First-principles data

When Ga substituting for In in InAl6Sb7 (R3m) (1 in 4) is calculated with DFT-PBEsol, the substitution energy E_sub is -0.21 eV.
When Cd_{Mg} in Ga3Pd2RhMg3 (No. 189) (1 in every 9 substituted) is calculated with TM (remark: doubtful: it includes the strain energy of another functional's geometry), the substitution energy E_sub is 0.51 eV.
When Zn_{In} in In2RuHf6 (No. 189) (1 in every 6 substituted) is calculated with BEEF-vdW, the substitution energy E_sub is 0.20 eV.
We ran PET-OMat-S (machine-learned potential) on Hg substituting for In (site 1 of 3) in In5Al2As7 (I-4m2) (1 in 10) and found that its substitution energy E_sub is 1.08 eV.
When Ni_{Pt} (site 2 of 4) in SnPt9Zr2 (No. 123) (1 in every 18 substituted) is calculated with r2SCAN+rVV10 (remark: doubtful: it includes the strain energy of another functional's geometry), the substitution energy E_sub is 0.80 eV.
When Pb_{Ba} in UBaO4 (No. 57) (1 in every 4 substituted) is calculated with SevenNet-0 (machine-learned potential), the substitution energy E_sub is 4.27 eV.
We ran r2SCAN+D3(BJ)-ATM on Bi_{Se} in Ag2BeGeSe4 (No. 82) (1 in every 16 substituted) (remark: doubtful: it includes the strain energy of another functional's geometry) and found that its substitution energy E_sub is 2.14 eV.
We ran DFT-r2SCAN on Zr_{Ti} in ordered TiPdIn0.5Ga0.5 (No. 187) (1 in every 12 substituted) and found that its substitution energy E_sub is -0.28 eV.
When Au substituting for Ag in Co4AgAl5 (P4/mmm) (1 in 4) is calculated with DFT-PBEsol, the substitution energy E_sub is -0.49 eV.
We ran BLYP on Cr_{Zr} in Ni2ZrSi2 (No. 139) (1 in every 5 substituted) (remark: doubtful: it includes the strain energy of another functional's geometry) and found that its substitution energy E_sub is 2.82 eV.
We ran DFT-r2SCAN on Fe_{Mn} in Ga3Ir4Mn (No. 139) (1 in every 4 substituted) and found that its substitution energy E_sub is 0.71 eV.
We ran DFT-r2SCAN on Bi_{Ba} (10-fold site) in IrBaO3 (No. 15) (1 in every 6 substituted) and found that its substitution energy E_sub is 4.67 eV.